First-principles data

TlScS2 in P63/mmc
functional: DFT (r2SCAN)
G-modulus: 31 GPa
Young's modulus of elasticity: 79 GPa

hexagonal WRu₅ in P-62m
functional: DFT (r2SCAN)
G-modulus: 196 GPa
Young's modulus of elasticity: 492 GPa